Ti3N2H in P-3m1, #164 by phonons alone in r²SCAN, at 300 K → electron mean free path λ at room temperature (r2SCAN) 1.7 nm
Ti2NH2 in P-3m1, #164 by phonons alone in r²SCAN, at 300 K → electron mean free path λ at room temperature (r2SCAN) 6.7 nm
SrNiSn3 in I4mm, #107 by phonons alone in r²SCAN, at 300 K → electron mean free path λ at room temperature (r2SCAN) 10.2 nm
CaPdSn2 in Cmcm, #63 by phonons alone in r²SCAN, at 300 K → electron mean free path λ at room temperature (r2SCAN) 9.8 nm
La2Re2I in P63/mmc, #194 by phonons alone in r²SCAN, at 300 K → electron mean free path λ at room temperature (r2SCAN) 3.0 nm
ScAgAu in I4mm, #107 by phonons alone in r²SCAN, at 300 K → electron mean free path λ at room temperature (r2SCAN) 17.4 nm
Mg2Be2As3 in R-3m, #166 by phonons alone in r²SCAN, at 300 K → electron mean free path λ at room temperature (r2SCAN) 6.1 nm
Nb3Ru in P4/mmm, #123 by phonons alone in r²SCAN, at 300 K → electron mean free path λ at room temperature (r2SCAN) 13.1 nm
Sc2RuAg2 in I4/mmm, #139 by phonons alone in r²SCAN, at 300 K → electron mean free path λ at room temperature (r2SCAN) 10.9 nm
ThRh2B2 in I4/mmm, #139 by phonons alone in r²SCAN, at 300 K → electron mean free path λ at room temperature (r2SCAN) 10.9 nm
Pd2Be in I4/mmm by phonons alone in r²SCAN, at 300 K → electron mean free path λ at room temperature (r2SCAN) 28.6 nm
LiSrAuSnP in P4/nmm, #129 by phonons alone in r²SCAN, at 300 K → electron mean free path λ at room temperature (r2SCAN) 11.0 nm